Calculated properties

Task: estimate the r2SCAN result for P segregated interstitially to the Σ9 (114)[1$\bar{1}$0] STGB in bcc W (34-site bicrystal (narrowest width 4.5 Å, GBs 13 Å apart) with one P per 0.21 nm² of GB, stretched normal to the GB plane at 0 K with the lateral cell vectors frozen) (remark: not checked against measurements; usually a few % past an instability).
Answer: ideal tensile strength (the highest normal stress) 28.9 GPa

Task: estimate the r2SCAN result for lithium metatantalate (LiTaO$_{3}$) in R3c (LiNbO$_{3}$ structure, under uniaxial tensile stress along [10$\bar{1}$1]) (remark: this method missed its lab check; the functionals may not fail in the same way; in r2SCAN an instability sets in before the peak).
Answer: ideal tensile strength (first peak of the true stress) 15.8 GPa and ratio of the ideal strength to the Young's modulus 0.066

Task: estimate the RPBE result for Pd2Al3 in P-3m1 (D513 structure, in tension along [0001], other stresses relaxed) (remark: the same calculation in r2SCAN missed its lab check).
Answer: ideal tensile strength (first peak of the true stress) 13.2 GPa

Task: estimate the RPBE result for Rh in Fm-3m (under a constant hydrostatic tension of 2 GPa, in tension along [100], other stresses relaxed, stress and strain counted from the hydrostatic state) (remark: not checked against measurements; in r2SCAN an instability sets in before the peak).
Answer: ideal tensile strength (first peak of the true stress) 30.6 GPa and engineering tensile strain at the peak stress 30 %

Task: estimate the r2SCAN result for silicon(IV) oxide (SiO$_{2}$) in P3$_{1}$21 (α-quartz type, under purely uniaxial tensile stress along [10$\bar{1}$0]) (remark: this method missed its lab check; another distortion may set in much earlier; the crystal gives way abruptly).
Answer: ideal tensile strength (first peak of the true stress) 68.3 GPa

Q: What does r2SCAN give for hafnium dioxide (HfO$_{2}$) in P2$_{1}$/c (baddeleyite cell with a < b < c and β = 100°, tensile strain along [010] under uniaxial-stress conditions) (remark: this method missed its lab check)?
A: The ideal tensile strength (first peak of the true stress) is 28.3 GPa and the ratio of the ideal strength to the Young's modulus is 0.103.

Task: estimate the RPBE result for nickel monoaluminide (NiAl) in Pm$\bar{3}$m (tensile axis ∥ [211], all other σ$_{ij}$ = 0) (remark: the same calculation in r2SCAN missed its lab check).
Answer: ideal tensile strength (first peak of the true stress) 14.1 GPa

Task: estimate the RPBE result for C segregated interstitially to the Σ9 (114)[1$\bar{1}$0] STGB in bcc Mo (36-site bicrystal (narrowest width 4.5 Å, GBs 14 Å apart) with one C per 0.21 nm² of GB, stretched normal to the GB plane at 0 K with the lateral cell vectors frozen) (remark: not checked against measurements; usually a few % past an instability).
Answer: ideal tensile strength (the highest normal stress) 33.8 GPa

Task: estimate the RPBE result for C in Fd-3m (in tension along [100], other stresses relaxed) (remark: the same calculation in r2SCAN missed its lab check).
Answer: ideal tensile strength (first peak of the true stress) 195.7 GPa

Task: estimate the RPBE result for platinum dialuminide (PtAl$_{2}$) in Fm$\bar{3}$m (CaF2-type, under uniaxial tensile stress along [111]) (remark: the same calculation in r2SCAN missed its lab check; in r2SCAN an instability sets in before the peak).
Answer: ideal tensile strength (first peak of the true stress) 15.3 GPa

Q: What does r2SCAN give for an ordered substitutional alloy with Sb occupying 1/8 of the N sites in aluminium nitride (AlN) in P6$_{3}$mc (wurtzite-type, uncharged Al$_{8}$N$_{7}$Sb cell in space group P3m1, [0001] tensile loading with all other stresses relaxed to zero) (remark: not checked against measurements; earlier instabilities weren't tested; the crystal gives way abruptly)?
A: The ideal tensile strength (first peak of the true stress) is 22.2 GPa and the engineering tensile strain at the peak stress is 10 %.

Task: estimate the HSE06 on r²SCAN geometries result for CdTe in F-43m (in tension along [110], other stresses relaxed) (remark: the same calculation in r2SCAN missed its lab check; a rough estimate, from a coarse k-mesh).
Answer: ideal tensile strength (estimated at r2SCAN's peak strain) 5.74 GPa

Task: estimate the HSE06 on r²SCAN geometries result for an ordered substitutional alloy with Al occupying 1/4 of the Ga sites in gallium monoarsenide (GaAs) in F$\bar{4}$3m (neutral Ga$_{3}$AlAs$_{4}$ supercell, space group P$\bar{4}$3m, uniaxial tension along [111], all other stress components relaxed) (remark: not checked against measurements; a rough estimate, from a coarse k-mesh; earlier instabilities weren't tested).
Answer: ideal tensile strength (estimated at r2SCAN's peak strain) 13.5 GPa

Q: What does r2SCAN give for GaP in F-43m (in tension along [111], other stresses relaxed) (remark: this method missed its lab check)?
A: The ideal tensile strength (first peak of the true stress) is 16.3 GPa and the ratio of the ideal strength to the Young's modulus is 0.094.

Task: estimate the RPBE result for iridium (Ir) in Fm$\bar{3}$m (tensile axis ∥ [100], all other σ$_{ij}$ = 0) (remark: the same calculation in r2SCAN missed its lab check; in r2SCAN an instability sets in before the peak).
Answer: ideal tensile strength (first peak of the true stress) 45.2 GPa

Task: estimate the r2SCAN result for an ordered substitutional alloy with In occupying 1/6 of the Ga sites in gallium mononitride (GaN) in P6$_{3}$mc (wurtzite-type, uncharged Ga$_{5}$InN$_{6}$ cell in space group P31m, [0001] tensile loading with all other stresses relaxed to zero) (remark: not checked against measurements; earlier instabilities weren't tested).
Answer: ideal tensile strength (first peak of the true stress) 30.8 GPa, engineering tensile strain at the peak stress 12.5 % and change in the ideal tensile strength from the pure host's -11.0 %

Q: What does HSE06 on r²SCAN geometries give for an ordered alloy with Al on 1 of 16 Si sites in Si in Fd-3m (neutral Si15Al cell of symmetry F-43m, in tension along [111], other stresses relaxed) (remark: not checked against measurements; a rough estimate, from a coarse k-mesh; earlier instabilities weren't tested)?
A: The ideal tensile strength (estimated at r2SCAN's peak strain) is 21.0 GPa.

Q: What does PBEsol give for cobalt metal (Co) in P6$_{3}$/mmc (stretched along [2$\bar{1}$$\bar{1}$0] with all other stress components relaxed to a constant 8 GPa hydrostatic pressure, stress and strain in excess of their hydrostatic values) (remark: not checked against measurements; the functionals may not fail in the same way)?
A: The ideal tensile strength (first peak of the true stress) is 15.1 GPa and the engineering tensile strain at the peak stress is 8.4 %.

Task: estimate the r2SCAN result for MoSi2 in I4/mmm (C11b structure, under a constant hydrostatic pressure of 8 GPa, in tension along [001], other stresses relaxed, stress and strain counted from the hydrostatic state) (remark: not checked against measurements; in r2SCAN an instability sets in before the peak).
Answer: ideal tensile strength (first peak of the true stress) 45.2 GPa and engineering tensile strain at the peak stress 20 %

Q: What does r2SCAN give for Bi substituting for Cu at the Σ5 (310)[001] symmetric tilt grain boundary in fcc Cu (one Bi atom per 0.20 nm² of boundary, pulled along its normal at 0 K with the lateral lattice held, 40-site bicrystal 3.6 Å across at its narrowest with boundaries 12 Å apart) (remark: not checked against measurements; usually a few % past an instability)?
A: The ideal tensile strength (the highest normal stress) is 10.9 GPa.

Task: estimate the r2SCAN result for cobalt disilicide (CoSi$_{2}$) in Fm$\bar{3}$m (CaF2-type, under uniaxial tensile stress along [111]) (remark: this method missed its lab check; the structure may change to another form before the highest stress; a finer k-mesh gives an earlier, lower first peak; in r2SCAN an instability sets in before the peak).
Answer: ideal tensile strength (first peak of the true stress) 38.6 GPa and ratio of the ideal strength to the Young's modulus 0.145

Q: What does PBEsol give for Al in Fm-3m (in tension along [110], other stresses relaxed) (remark: the same calculation in r2SCAN missed its lab check)?
A: The ideal tensile strength (first peak of the true stress) is 4.98 GPa.

Task: estimate the PBEsol result for barium titanium oxide (BaTiO$_{3}$) in P4mm (tetragonal perovskite structure, in tension along [001], other stresses relaxed) (remark: the same calculation in r2SCAN missed its lab check; in r2SCAN the structure is unstable, or nearly so, even before it's strained; another distortion may set in much earlier; the functionals may not fail in the same way; earlier instabilities weren't tested).
Answer: ideal tensile strength (first peak of the true stress) 4.02 GPa

Q: What does RPBE give for indium metal (In) in I4/mmm (body-centred tetragonal structure, in tension along [100], other stresses relaxed) (remark: the same calculation in r2SCAN missed its lab check; in r2SCAN the structure is unstable, or nearly so, even before it's strained; so low a stress is rough, and there may be a later peak; the functionals may not fail in the same way; earlier instabilities weren't tested)?
A: The ideal tensile strength (first peak of the true stress) is 0.65 GPa.

Task: estimate the r2SCAN result for Nb in Im-3m (in tension along [110], other stresses relaxed) (remark: this method missed its lab check; the structure may change to another form before the highest stress; in r2SCAN an instability sets in before the peak).
Answer: ideal tensile strength (first peak of the true stress) 28.4 GPa and ratio of the ideal strength to the Young's modulus 0.698

Q: What does RPBE give for metallic silver (Ag) in Fm$\bar{3}$m (tensile axis ∥ [110], all other σ$_{ij}$ = 0) (remark: the same calculation in r2SCAN missed its lab check)?
A: The ideal tensile strength (first peak of the true stress) is 2.15 GPa.

Q: What does PBEsol give for Ru$_{2}$Al$_{3}$ in I4/mmm (Os$_{2}$Al$_{3}$ structure, under uniaxial tensile stress along [100]) (remark: the same calculation in r2SCAN missed its lab check)?
A: The ideal tensile strength (first peak of the true stress) is 20.6 GPa.

Task: estimate the PBEsol result for trisilicon tetranitride (Si$_{3}$N$_{4}$) in P6$_{3}$/m (β-Si$_{3}$N$_{4}$ structure, uniaxial tensile stress along [2$\bar{1}$$\bar{1}$0]) (remark: the same calculation in r2SCAN missed its lab check; the crystal gives way abruptly).
Answer: ideal tensile strength (first peak of the true stress) 54.4 GPa

Task: estimate the PBEsol result for NiSi in Pnma (MnP-type structure, axes b < a < c, in tension along [010], other stresses relaxed) (remark: the same calculation in r2SCAN missed its lab check; not well converged with the k-mesh, so an early peak may not be real).
Answer: ideal tensile strength (first peak of the true stress) 12.5 GPa

Task: estimate the RPBE result for strontium titanium oxide (SrTiO$_{3}$) in Pm$\bar{3}$m (cubic perovskite structure, in tension along [110], other stresses relaxed) (remark: the same calculation in r2SCAN missed its lab check; in r2SCAN the structure is unstable, or nearly so, even before it's strained; earlier instabilities weren't tested).
Answer: ideal tensile strength (first peak of the true stress) 46.0 GPa

Task: estimate the RPBE result for lithium metaniobate (LiNbO$_{3}$) in R3c (LiNbO$_{3}$ structure, under uniaxial tensile stress along [10$\bar{1}$0]) (remark: the same calculation in r2SCAN missed its lab check; the functionals may not fail in the same way).
Answer: ideal tensile strength (first peak of the true stress) 4.10 GPa

Q: What does RPBE give for Al2O3 in R-3c (corundum-type structure, in tension along [0001], other stresses relaxed) (remark: the same calculation in r2SCAN missed its lab check; in r2SCAN an instability sets in before the peak)?
A: The ideal tensile strength (first peak of the true stress) is 53.2 GPa.